Ca$_4$TiSn$_3$Si$_4$O$_{20}$ (space group No. 2), gap: HSE06, wavelength: 589, thickness: 500 | r2SCAN with independent particles and HSE06's gap, at 589 nm | n at 589 nm (for ħω < direct E$_g$) 1.796 | Δn at 589 nm (for hν < direct E$_g$) 0.056
δ-AuSn | G0W0@r2SCAN | hot-electron lifetime at 2 eV (G0W0) 11.6 fs | G0W0 electron inelastic scattering length at 2 eV 15.9 nm | G0W0 electron inelastic scattering length at 5 eV 2.3 nm | hot-hole lifetime at 2 eV (G0W0) 10.4 fs | inelastic mean free path (IMFP) of 2 eV holes from G₀W₀ 10.2 nm
lithium nitrate (space group R-3c) | r2SCAN+rVV10 | a-axis lattice thermal conductivity at 300 K (r2SCAN, phonon BTE) 3.49 W/mK | κ$_L$ along b at 300 K (r2SCAN, phonon BTE) 3.49 W/mK | lattice thermal conductivity along the c axis at 300 K (BTE, r2SCAN) 3.78 W/mK | Λ at κ$_{cum}$/κ$_L$ = 0.5 (r2SCAN phonon BTE, 300 K) 6.3 nm | mean κ$_{lat}$ at 300 K with no phonon–isotope scattering (r2SCAN phonon BTE) 3.59 W/mK | four-phonon (4ph) share of scattering among the phonons responsible for heat transport at 300 K from the Peierls–Boltzmann equation in r2SCAN 18.8 %; vs observed: thermal conductivity 1.35 W/(m K), thermal conductivity 1.37 W/(m K) (solid)
SrZn2O3 (space group Immm) | r2SCAN0 (remark: without LO-TO splitting) | maximum zone-center phonon frequency (no LO-TO splitting) 610 cm^-1
CaSn$_4$Te$_5$ (space group No. 139) | HSE06 | net spin moment 0.00 Bohr magnetons per atom
AgS$_2$ (space group No. 205) | r2SCAN | mass density 4.80 g/cc | formation energy with respect to competing phases -18 meV/atom | cohesive energy E$_c$ 3.01 eV atom⁻¹ | electronic DOS g(E$_F$) 0.44 per eV per atom
beta-Sr$_2$GeN$_2$ | r2SCAN | net spin moment 0.00 Bohr magnetons per atom
lithium aluminum selenide (space group Pna21) | strained cells' levels (r2SCAN, without spin-orbit coupling) | electron deformation potential 2.9 eV